Calculated properties

A Ga atom (bonded to 3 O at 1.78 to 1.81 Å and 1 F at 1.90 Å; bonded to the added F; 0.9 Å into the amorphous In3GaZn2O8 from the interface) at an O vacancy with added F (charge +1; 1.2 Å into the amorphous In3GaZn2O8 from the interface) in a stack of amorphous Al2O3 on amorphous In3GaZn2O8 was studied in PBEsol ΔSCF on HSE06 geometries (remark: atoms' shifts narrowly missed their lab check; one small model of the interface), where its change in the same atom's Ga 2p binding energy on introducing the defect equals 0.79 eV, its initial-state component of the Ga 2p CLS vs. the same atom in the defect-free cell equals 0.66 eV and its final-state contribution to the Ga 2p core-level shift relative to the same atom without the defect equals 0.13 eV.

Ti incorporated on the Mg sublattice (Ti(Mg)) in ordered Mg0.5Zn0.5Se (space group P-4m2, #115) (alloy with an ordered atomic arrangement) was studied in DD-RSH-CAM (remark: this method missed its lab check), where its max. stable charge state q equals 2 e and its minimum stable charge q_min equals 0.00 e.

Within DD-RSH-CAM, Na on Ge's site in zinc-blende GeSi (space group F-43m) is found to have a max. stable charge state q of 1 e.

the gas-phase formation of NbH2F3 and SiH3F from NbHF4 and SiH4 via ligand exchange was studied in transition-state theory with Eckart tunneling on ωB97M-V//ωB97X-D3(BJ) (remark: not checked against measurements), where its log₁₀ reaction probability per collision (100 °C, high-pressure limit) equals -14.6, its log₁₀ reaction probability per collision (200 °C, high-pressure limit) equals -12.4, its log₁₀ reaction probability per collision (300 °C, high-pressure limit) equals -10.9 and its log₁₀ reaction probability per collision (400 °C, high-pressure limit) equals -9.9.

Within r2SCAN molecular dynamics, one impact of a neutral 15 eV Ar atom on (2×1)-O phase on Mo(110), with half a monolayer of O in threefold hollow sites (incident along the normal, on a line that passes 0.97 Å from Mo 0.1 Å below the top and 1.70 Å from Mo at the top, slab at 0 K, depths below the host's highest atom, negative above it) (remark: one trajectory, not a mean) is found to have an instantaneous depth of the bombarding particle 52.7 fs into the trajectory of -1.25 angstrom, an instantaneous depth of the bombarding particle 67.5 fs into the trajectory of -1.76 angstrom, an instantaneous depth of the bombarding particle 81 fs into the trajectory of -2.34 angstrom, an instantaneous depth of the bombarding particle 94.1 fs into the trajectory of -2.93 angstrom, an instantaneous depth of the bombarding particle 107 fs into the trajectory of -3.52 angstrom and an instantaneous depth of the bombarding particle 119.9 fs into the trajectory of -4.10 angstrom.

Within rev-vdW-DF2//r2SCAN+rVV10, the ligand transfer O* + SOF2 → O-SOF* + F*, which hands F to a top Zn atom (originally bonded to 3 O) on clean (10-10)-oriented slab of wurtzite ZnO (cell area 1.34 nm²) (remark: not checked against measurements) is found to have an adsorption energy of the reactant in the initial state, negative when bound of -0.77 eV and a reaction energy from the separated reactants to the product of -1.86 eV.

the short-circuited TiN(111)/Pca2_1-Hf0.5Zr0.5O2(001)/TiN(111) heterostructure with each electrode terminated by its Ti plane (8 cation planes thick, ordered alloy, rock-salt TiN strained to fit the film, abrupt single-domain model, polarization counted from cubic fluorite, with 1/2 H added for each outermost cation at its top interface, at the bottom electrode) was studied in PBEsol with a finer k-mesh on r2SCAN+rVV10 geometries (remark: the same calculation in r2SCAN+rVV10 missed its lab check; includes any change in the interface's bonding), where its ferroelectric modulation of the electron barrier height (polarisation away from minus towards the electrode) equals 0.49 eV.

Within DD-PBE0 on HSE06 geometries, Mg on Hf's site next to Sc on Hf's site in HfO2 (space group Pca21) (charge 0, spin 1/2, about C1 symmetry, nucleus: Hf with 7 O at 2.03 to 2.26 Å, 4.61 Å from the atom with the most spin) (remark: a lower, rearranged state exists; the electron may be partly the host's own) is found to have a ∫(ρ↑ − ρ↓) dV over the atom's Voronoi cell of 0.002 electrons.

A Si atom (bonded to 3 O at 1.60 to 1.80 Å and 1 Hf at 3.02 Å; 1.2 Å from the defect's centre; 0.3 Å into the amorphous HfO2 from the SiO2/HfO2 interface nearest the channel's upper face) at an O vacancy (charge 0; 0.1 Å into the amorphous SiO2 from the SiO2/HfO2 interface nearest the channel's upper face) in a stack of HfO2/SiO2 on Si(001) was studied in HSE06 ΔSCF (remark: atoms' shifts narrowly missed their lab check; one small model of the interface; the frozen core made Si's shifts 12% too large in test molecules), where its change in the same atom's Si 2p binding energy on introducing the defect equals -1.00 eV.

the (32-54) twin boundary in WC-type TaN was studied in r2SCAN + Landauer transport (remark: this method missed its lab check on pure metals' clean boundaries; sensitive to the cell, as the crystal has few channels), where its spin-up resistance-area product equals 69.4 fΩ m² and its RA_↓ equals 72.5 fΩ m².

Within optB88-vdW//rev-vdW-DF2, Al(CH3)2F* → Al(CH3)2* + F* on the Al-terminated Ni2Al3(10-11) surface (remark: this method puts whole depositions too far uphill) is found to have a ΔEr (each adsorbed species calculated separately) of 0.24 eV.

Within DD-RSH-CAM, Zr incorporated on the In sublattice (Zr(In)) in ordered In0.25Al0.75P (space group P-43m, #215) (alloy with an ordered atomic arrangement) (remark: this method missed its lab check on levels) is found to have a PL FWHM (300 K, hole capture, initial charge 0) of 0.23 eV.

The etch step (*Ge)2(*GeH)GeCl + H2O(g) → (*Ge)2GeCl(OH) + *GeH2 (H2O breaking the Ge-Ge dimer bond) on Ge(100)-(2×1):H with one H per dimer atom (in-plane cell area of 1.28 nm²) was studied in r2SCAN+rVV10, where its Ge-O distance at the transition state (a bond that the reaction forms) equals 2.08 Å, its Ge-H distance at the transition state (a bond that the reaction forms) equals 2.23 Å, its oxygen–hydrogen separation in the transition state for the bond that breaks equals 1.01 angstrom and its TS bond distance of the Ge–Ge bond cleaved in the reaction equals 3.28 angstrom.

the aqueous cleavage of the Si-Si bond of SiH(OH)-Si on an edge of a ten-atom silicon cage capped with H, as on a (100) face (a cluster model of silicon), by water (helped by NH3) (direct mechanism with no adduct intermediate, 3 additional explicit waters, etchant concentration 1 mol/L) was studied in LC-ωPBE-D3(BJ)/SMD//B3LYP-D4 (remark: this method missed its lab check), where its Gibbs free energy of activation ΔG‡ at 25 °C for the greatest climb from the reactants or any previously reached minimum equals 50.5 kJ/mol and its log10 of the pseudo-first-order Eyring rate constant per bond in s⁻¹ at 25 °C and 1 mol/L etchant equals 3.9.

Nb incorporated on the Mg sublattice (Nb(Mg)) in ordered Mg0.125Zn0.875Se (space group F-43m, #216) (alloy with an ordered atomic arrangement) was studied in r²SCAN (remark: the spin is unsure), where its number of singly occupied orbitals in the +3 charge state equals 0.0, its number of singly occupied orbitals in the +2 charge state equals 1, its number of singly occupied orbitals in the +1 charge state equals 2, its number of singly occupied orbitals in the 0 charge state equals 3, its local magnetic moment on the Nb atom in charge state +2, within its PAW sphere equals 0.76 μ_B and its local magnetic moment on the Nb atom in charge state +1, within its PAW sphere equals 1.42 μ_B.

Within LDA, polar orthorhombic (Pca21) Hf0.5Zr0.5O2 with Mg on 3.12% of the cation sites and compensating vacancies on 1.56% of the O sites (clamped to the polar phase's (001) plane at +1% biaxial strain, in its own lowest orientation, one quasi-random Zr16Hf15MgO63 cell) (remark: not checked against measurements) is found to have a ΔE vs. polar Pca21 film of -5.3 meV per formula unit.

The complex formed by Mg incorporated on the Si sublattice and P incorporated on the C sublattice (Mg(Si)–P(C)) in 4H-SiC (4H polytype, charge 0, spin 1/2, on the quasi-cubic site of C and the quasi-cubic site of Si, about Cs symmetry, nucleus: Mg with 4 C at 2.03 to 2.53 Å and 1 P at 2.34 Å, part of the defect, 2.13 Å from the atom with the most spin) was studied in HSE06 (remark: the isotropic part lacks core polarization), where its magnesium-25 hyperfine interaction along the principal axis of weakest coupling equals -4.20 MHz, its intermediate-magnitude principal value of the ²⁵Mg hyperfine tensor equals 5.23 MHz and its principal value of A(²⁵Mg) with the greatest magnitude equals 5.39 MHz.

gaseous MoCpMe(CO) (name: carbonyl(cyclopentadienyl)(methyl)molybdenum) was studied in binary-encounter-Bethe (BEB) theory on G0W0 levels//ωB97X-D3(BJ) (remark: not checked against measurements; a ground state's spin is unsure), where its ionization rate constant Kiz for Maxwellian electrons at Te = 2 eV equals 1.7e-15 m³/s, its ionization rate constant Kiz for Maxwellian electrons at Te = 3 eV equals 9.2e-15 m³/s, its ionization rate constant Kiz for Maxwellian electrons at Te = 5 eV equals 4.5e-14 m³/s and its ionization rate constant Kiz for Maxwellian electrons at Te = 10 eV equals 2e-13 m³/s.

an O vacancy with added N near the interface of amorphous HfO2 on amorphous SiO2 (2.7 Å into the amorphous HfO2 from interface 1) was studied in HISS (remark: one site in one model; includes a wider rearrangement of the stack; a lower structure may be missing; the defect moves or rebonds away from this site; not checked against measurements), where its binding energy of N relative to a free N atom (positive if bound), charge state +2 before and after binding equals 1.16 eV.

An O atom (bonded to 1 In and 2 Zn; 3.27 Å from the defect) at an O vacancy holding one H (charge +1; as H on metal; the missing O was bonded to 1 In and 2 Zn; nearest metals Zn at 1.8 Å, Zn at 1.9 Å, In at 2.4 Å, In at 3.4 Å and Zn at 3.5 Å) in amorphous ternary oxide containing indium and zinc in a mole ratio of 1 to 1 was studied in LAK on r2SCAN geometries (remark: such values missed their lab check; a learned potential made the glass), where its C_Q(¹⁷O) equals 3.91 MHz.

gaseous RuO(OH)2 (name: dihydroxooxoruthenium) was studied in binary-encounter-Bethe (BEB) theory on G0W0 levels//ωB97X-D3(BJ) (remark: not checked against measurements; a ground state's spin is unsure), where its total electron ionization cross section at 70 eV equals 10.9 Å², its total electron ionization cross section at 100 eV equals 11.1 Å², its total electron ionization cross section at 200 eV equals 9.45 Å², its total electron ionization cross section at 500 eV equals 5.90 Å² and its total electron ionization cross section at 1000 eV equals 3.67 Å².

An O atom (bonded to 3 Ga; to 2 Ga without the defect; 3.78 Å from the defect) at an O vacancy (charge +2; the missing O was bonded to 3 Ga; nearest metals Ga at 2.3 Å, Ga at 2.3 Å, Ga at 2.5 Å, Ga at 3.1 Å and Ga at 3.1 Å) in amorphous form of Ga2O3 was studied in HSE06 on r2SCAN geometries (remark: such values missed their lab check; a learned potential made the glass), where its C_Q(¹⁷O) equals 5.25 MHz.

N_O defect near the interface between amorphous HfO2 and the amorphous InGa3Zn2O8 beneath it (in the amorphous InGa3Zn2O8, 0.6 Å away from interface 1) was studied in TASK (remark: one site in one model; a metastable level in HSE06; the same calculation in HSE06 missed its lab check), where its thermodynamic transition level ε(0/-1) relative to the valence band maximum of amorphous InGa3Zn2O8 equals 1.60 eV.

An O atom (bonded to 3 Al at 1.76 to 1.87 Å; 3.2 Å from the defect's centre; 5.0 Å into the amorphous Al2O3 from the interface) at an O vacancy (charge 0; 2.8 Å into the amorphous Al2O3 from the interface) in a stack of Al2O3 on As-terminated In0.5Ga0.5As(001) was studied in HSE06 ΔSCF (remark: atoms' shifts narrowly missed their lab check; one small model of the interface; the alloy is an ordered stand-in; not converged with the cell's size), where its change in the same atom's O 1s binding energy on introducing the defect equals -0.66 eV.